Formula	Symmetry	Functional	Formation energy per atom [eV/atom]
Ca2ScPt7Ge3	I-4m2	r²SCAN	-0.98
CaMn4P2	Cmmm	r²SCAN	-0.58
YCoIn4Ga	P4/mmm	r²SCAN	-0.30
PtSnO4	I41md	r²SCAN	-1.23
CuScS2	R3m	r²SCAN	-1.46
Pd13S3	Fd-3m	r²SCAN	-0.11
La2Ge3	P-1	r²SCAN	-0.86
Fr2CuCl5	I4mm	r²SCAN+rVV10	-1.48
Zr2SbS	R3m	r²SCAN	-1.22
Rb2KMoF6	Fm-3m	r²SCAN+U	-2.99
rubidium trimolybdate (Rb2Mo3O10)	C2/c	r²SCAN	-2.21
CsLiTcBr6	P312	r²SCAN+rVV10	-1.16
NbMnGe	P-62m	r²SCAN	-0.43
Sc8PTe4S3	R-3m	r²SCAN	-1.68
chromium orthovanadate (CrVO4)	P2/c	r²SCAN+U	-2.32
Cd3In2Br8	C2/m	r²SCAN+rVV10	-0.91
FrMnP4O12	P21	r²SCAN+U	-2.40
RbTi2Cl6	C2/m	r²SCAN+U+rVV10	-1.99
LaY2Ni6	P6/mmm	r²SCAN	-0.31
CaMnIn4Se8	R3m	r²SCAN+rVV10	-0.88
Zn5Ge	Cmmm	r²SCAN	0.13
BaPd2P3	P21/c	r²SCAN	-0.86
Zr3GeN2	P63/mmc	r²SCAN	-1.49
Y2Mg3Au9	C222	r²SCAN	-0.68
MgPd2Al2	P-3m1	r²SCAN	-0.71
Ba4InGe3	Pmm2	r²SCAN	-0.67
VPd8Zn2	C2/m	r²SCAN	-0.33
Ti2NbAu	P4/mmm	r²SCAN	-0.28
Na2Al2Se3S	C2	r²SCAN+rVV10	-1.26
CsNaPuBr6	P-31c	r²SCAN+rVV10	-1.74
LiBa2PtO6	Fm-3m	r²SCAN	-1.81
Y2IrCu	Fm-3m	r²SCAN	-0.60